Calculated properties

| compound | space group | system | functional | remark | result |
|---|---|---|---|---|---|
| zincblende AlN with 8.33% Fe cation substitution | - | stress-free, one quasi-random Al44Fe4N48 cell | r2SCAN | not checked against measurements | total energy difference with respect to the wurtzite phase 44.6 meV per formula unit |
| two-layer H-WTe2 slab in parallel orientation shearing from AbA-BcB to AbA-CaC stacking order | - | sites lettered from the bottom, anions in capitals | r²SCAN+rVV10 | not checked against measurements | single-layer 2D elastic constant C11 98.0 N/m; single-layer 2D elastic constant C12 16.8 N/m |
| amorphous InGaZnO4 (a-InGaZnO4) | - | H atom (neighbours Zn at 1.78 Å (which has 3 O), In at 1.92 Å (5 O); nearest O at 2.59 and 2.71 Å) at an O vacancy holding one H (charge 0; as H on metal; the missing O was bonded to 1 In, 1 Ga and 2 Zn; nearest metals Ga at 2.0 Å, Zn at 2.2 Å, In at 2.3 Å, Zn at 2.4 Å and In at 3.5 Å) | HSE06 on r²SCAN geometries | not checked against measurements; a learned potential made the glass; it may ionize in a larger cell; this form is never the stable one in HSE06 | ¹H isotropic hyperfine parameter a 57.5 MHz; ¹H HFCC (smallest-magnitude principal component) 52.4 MHz; ¹H hyperfine coupling tensor principal component (intermediate in magnitude) 53.1 MHz; strongest principal hyperfine coupling to the hydrogen-1 nucleus 67.0 MHz |
| one Sc atom on free-standing monolayer 1H-MoTe2 with one Te vacancy in the upper face | - | - | rev-vdW-DF2 on r²SCAN+rVV10 geometries | not checked against measurements | ΔE‡ for downward passage through the sheet, relative to the landing site on the upper face 3.33 eV; energy barrier for penetration through the sheet from below, measured from the landing site 0.12 eV |
| reaction of the F⁻ anion with SiF3–OSi(OH)3 (model compound for SiO2) that cleaves the Si–O linkage in water | - | 2 further explicit waters, etchant at 1 mol/L, associative path | B3LYP-D4/C-PCM | this method missed its lab check | Gibbs free energy rise ΔG (25 °C, between the two barrier-defining points of ωB97M-V) 51.9 kJ mol⁻¹ |
| As1 Ga1 | F-43m | ordered alloy with P substituting for 1 of 8 As atoms, neutral Ga8As7P cell of symmetry F-43m, in shear on (111) along [11-2], other stresses relaxed | r2SCAN | - | E_strain at shear strain γ = 1.4% 0.6 meV/atom; E_strain at shear strain γ = 3.5% 3.4 meV/atom; E_strain at shear strain γ = 7% 12.9 meV/atom; E_strain at shear strain γ = 10.5% 28.0 meV/atom; E_strain at shear strain γ = 14% 47.8 meV/atom; E_strain at shear strain γ = 17.5% 71.6 meV/atom |
| hexagonal La2O3, clean (0001) surface | - | ordered monolayer of the thiol C4H10S (R-SH → RS* + H*, R = butyl, H* on a surface anion), 3.74 molecules per nm², 2 per cell | r²SCAN+rVV10 on rev-vdW-DF2 geometries | not checked against measurements; includes a rearrangement of the surface | energy of reaction per attached molecule starting from the unfunctionalised substrate and the gas (negative if downhill) -1.85 eV |
| zinc-blende InP | F-43m | Mg on In's site next to P on In's site, charge +1, Cs symmetry, local vibrational mode: the highest of 12 found about its light atoms | r2SCAN | further local modes may be missing | mode frequency (harmonic) 398 cm⁻¹; harmonic vibrational frequency (64-site supercell, single k-point) 399 cm⁻¹ |
| monoclinic HfO2 | P2_1/c | pair made of hafnium-site calcium and oxygen-site nitrogen, charge +1, spin 1, on the O site with 3 Hf at a mean 2.08 Å, about C1 symmetry, nucleus: N with 1 O at 1.26 Å, 2 Hf at 2.30 to 2.93 Å and 1 Ca at 2.37 Å, part of the defect and with the most spin | HSE06 | - | isotropic hyperfine parameter A_iso of ¹⁴N 24.9 MHz; ¹⁴N anisotropic hyperfine constant b (A∥ = a + 2b) -19.2 MHz; ¹⁴N NQCC 2.09 MHz; electric field gradient asymmetry parameter 0.42; integrated spin magnetization in the atom's Voronoi volume 1.331 electrons; integrated s spin density inside the atomic PAW sphere 0.034 electrons |
| Pca21 ZrO2 with N replacing 1.56% of the anions and Cl replacing 1.56% of the anions | - | stress-free, Zr32O62NCl cell | r²SCAN+rVV10 | not checked against measurements | average high-frequency dielectric constant ε∞ 5.14 |
| SiHCl3(ads) → SiHCl2(ads) + Cl(ads) on iPr-dad-precovered (0.6 nm⁻²) Ni/Si-terminated NiSi(111) | - | 1.54 nm² cell, iPr-dad: 1,4-diisopropyl-1,4-diazabutadiene | harmonic transition-state theory on rev-vdW-DF2 | this method missed its lab check on clean surfaces' barriers; the path may rise further; only an estimate, as no saddle converged | log10 of the forward rate constant in s⁻¹ at 200 °C 9.1; log10 of the forward rate constant in s⁻¹ at 300 °C 9.6; log10 of the forward rate constant in s⁻¹ at 400 °C 9.9; common logarithm of the rate constant of the back reaction in s⁻¹ per site, at 300 °C and unit coverages -3.3 |
| N_O-H complex near the a-Al2O3/a-InGa3Zn2O8 interface | - | 2.5 Å into the amorphous InGa3Zn2O8 from interface 1 | r2SCAN | one site in one model; one charge is only metastable; the glass itself may hold the carrier; the passivant doesn't stay bonded at the defect; includes a wider rearrangement of the stack; the same calculation in HSE06 missed its lab check | thermodynamic charge-state transition energy (+1/0) measured from the valence band top of amorphous InGa3Zn2O8 -0.02 eV |